MACE-MPA-0 (machine-learned potential) gives a neutral Se vacancy (V_Se) in Zn2SSe in P-4m2 ((001) biaxial strain ε = -1%, 32-atom cell, relative to the pure elements) a formation energy E_f of 3.36 eV.

PBE gives a neutral Ag vacancy (V_Ag) in chalcopyrite AgGaS2 in I-42d (32-atom simulation cell, with respect to the elemental phases) a formation energy E_f of 1.01 eV.

r²SCAN+D4 predicts that a neutral Ga vacancy (V_Ga) in a sheet of InGaS2 (36-atom simulation cell, with respect to the elemental phases) (remark: doubtful: it includes the strain energy of another functional's geometry) has a formation energy E_f of 2.78 eV.

LDA gives a neutral S vacancy (V_S) (6-fold site) in BiScSTe2 in R3m (30-atom simulation cell, with respect to the elemental phases) (remark: doubtful: it includes the strain energy of another functional's geometry) a formation energy E_f of 4.27 eV.

r²SCAN gives a neutral Ti vacancy (V_Ti) in TiPdGe in P31m (27-atom simulation cell, with respect to the elemental phases) a formation energy E_f of 2.38 eV.

PBE gives a neutral O vacancy (V_O) in Ca4PSbO in I4mm (35-atom simulation cell, with respect to the elemental phases) (remark: doubtful: it includes the strain energy of another functional's geometry) a formation energy E_f of 6.42 eV.

PBE gives neutral Al on the Ga site (Al_Ga) (site 4 of 4) in Ga4AlSb5 in Cm (30-atom simulation cell, with respect to the elemental phases) (remark: doubtful) a formation energy E_f of 0.01 eV.

SevenNet-0 (machine-learned potential) predicts that a neutral Pt vacancy (V_Pt) in L11 PtCu (Pt-rich case, periodic cell with 32 atoms) has a formation energy E_f of 1.35 eV.